Calculated properties

gas-phase dissociation ZnH(NEt2) → Zn(NEt2) + H by B2GP-PLYP-D3(BJ)//ωB97X-D3(BJ) (remark: not checked against measurements) -> bond dissociation energy at 0 K 3.43 eV
gas-phase dissociation SiMe2(OtBu) → SiMe(OtBu) + CH3 by PBE0-D3(BJ)//ωB97X-D3(BJ) (remark: not checked against measurements) -> bond dissociation energy at 0 K 2.35 eV
gas-phase dissociation WCl5(SMe) → WCl4(SMe) + Cl by ωB97M-V//ωB97X-D3(BJ) (remark: not checked against measurements) -> bond dissociation energy at 0 K 1.63 eV
the gas-phase dissociation RhCp(C2Me2) → RhCp + MeC≡CMe, C2Me2: 2-butyne by B2GP-PLYP-D3(BJ)//ωB97X-D3(BJ) (remark: not checked against measurements) -> bond dissociation energy at 0 K 2.98 eV
dissociation of CH3I into CH2I and H in the gas phase by PBE0-D3(BJ)//ωB97X-D3(BJ) (remark: not checked against measurements) -> bond dissociation energy at 0 K 4.14 eV
reaction GaBr3(CO)(g) → GaBr3(g) + CO(g) by r²SCAN-D4//ωB97X-D3(BJ) (remark: not checked against measurements) -> bond dissociation energy at 0 K 0.31 eV
dissociation of SnS2 into SnS and S in the gas phase by r²SCAN-D4//ωB97X-D3(BJ) (remark: not checked against measurements) -> bond dissociation energy at 0 K 2.51 eV
reaction Fe(CO)3(N2)(g) → Fe(CO)2(N2)(g) + CO(g) by B2GP-PLYP-D3(BJ)//ωB97X-D3(BJ) (remark: not checked against measurements; spin-contaminated; a ground state's spin is unsure; an electronic state is unsure) -> bond dissociation energy at 0 K 2.08 eV